Task: estimate the r²SCAN+rVV10 result for a C atom (in CF2; bonded to 2 F, and to Si and Co of the surface) of reacted CF3 (split into CF2 (on Co and Si) and F (on Si)) on pristine CoSi$_2$(111) terminated by a complete Si–Co–Si triple layer (coverage 0.91 per nm²) (remark: other products may be lower).
Answer: carbon–fluorine bond length 1.35 Å, C–Si(surf) bond length 1.93 Å, C–Co(surf) bond length 1.98 Å and height h above the top non-H atom of the adsorbate-free slab 1.3 Å

Task: estimate the r²SCAN result for an O atom (bonded to 3 Ga and 1 Zn; 3.56 Å from the defect) at interstitial H (charge +1; as a hydroxyl; nearest metals Ga at 2.4 Å, Zn at 2.4 Å, Ga at 2.6 Å, Ga at 3.1 Å and Ga at 3.2 Å) in amorphous gallium zinc oxide with an atomic Ga:Zn ratio of 5:1 (remark: not checked against measurements; a learned potential made the glass; without the cell's charged background, about 0.2 eV higher per unit of positive charge; with the core hole its sign may differ).
Answer: O 1s binding energy shift in the initial-state approximation, relative to the O mean in the pristine film 0.35 eV and initial-state chemical shift of the O 1s XPS binding energy from the same atom's defect-free value 0.13 eV

Q: What does HSE06 on r²SCAN+rVV10 geometries give for layered hexagonal (held flat) Al0.75Sc0.25N with B on 8.33% of the cation sites (stress-free, one quasi-random Al32Sc12B4N48 cell) (remark: not checked against measurements)?
A: The ΔE$_v$ relative to wurtzite (anion alignment) is 0.44 eV and the ΔE$_c$ relative to wurtzite (anion-aligned) is -0.23 eV.

Task: estimate the LAK on r²SCAN geometries result for an In atom (neighbours O at 2.09, 2.19, 2.21, 2.26, 2.32 and 2.34 Å; nearest metal Zn at 3.00 Å; 5.55 Å from the defect) at an O vacancy (charge +1; the missing O was bonded to 1 In, 1 Ga and 1 Zn; nearest metals In at 2.1 Å, Ga at 2.2 Å, Zn at 2.4 Å, Zn at 3.2 Å and Ga at 3.2 Å) in amorphous In-Ga-Zn oxide (In:Ga:Zn = 1:3:6) (remark: not checked against measurements; a learned potential made the glass; it may ionize in a larger cell; the isotropic part lacks core polarization; this form is never the stable one in HSE06).
Answer: ¹¹⁵In isotropic hyperfine coupling constant 179 MHz, A$_{min}$(¹¹⁵In) (hyperfine principal value of smallest magnitude) 175 MHz, principal ¹¹⁵In hyperfine coupling constant of intermediate magnitude 175 MHz and principal value of A(¹¹⁵In) with the largest magnitude 188 MHz

Task: estimate the DD-PBE0 on HSE06 geometries result for an Al$_{Ga}$-N$_{i}$ pair in wurtzite gallium mononitride (P6$_3$mc, #186) (charge 0, spin 1/2, about C1 symmetry, nucleus: Ga with 4 N at 1.86 to 1.93 Å, 1.86 Å from the atom with the most spin).
Answer: C$_Q$(⁶⁹Ga) 12.6 MHz and ∫(ρ↑ − ρ↓) dV over the atom's Voronoi cell 0.000 electrons

Q: What does r²SCAN+rVV10//rev-vdW-DF2 give for the decomposition of the PF adsorbate to F and P adatoms on mixed Al/Rh-terminated RhAl(110) (remark: not checked against measurements)?
A: The reaction energy E$_{rxn}$, non-interacting separate adsorbates is -0.20 eV.

Task: estimate the r²SCAN result for Ga$_{Ti}$ in tetragonal barium metatitanate (P4mm, #99) (remark: the perfect host is probably unstable at 0 K).
Answer: QTAIM charge of the Ga atom with the defect in the +1 charge state 2.02 e and QTAIM charge of the Ga atom with the defect in the -1 charge state 1.98 e

Task: estimate the r²SCAN on r²SCAN+rVV10 geometries result for the reaction Si-Si + HCl → Si-Cl + H-Si of one molecule with one Si-Si bond in amorphous Si$_{40}$C$_{44}$H$_{60}$ (SiC:H, [H] = 42 at.%) (at one 2.49 Å bond picked for a low product, with the attacked Si bonded to 1 H, 2 C and 1 Si, and the leaving Si to 3 C and 1 Si at angles of 98°, 107° and 135° to the bond) (remark: barely checked against measurements; the glass is a bond-switching model; probably about 0.2 eV too low, to judge by coupled cluster on molecules; the highest of 3 saddles).
Answer: reaction barrier measured from the free molecule and the empty glass 2.51 eV and activation energy E$_a$ from the lowest-energy pre-reaction state at the bond 1.91 eV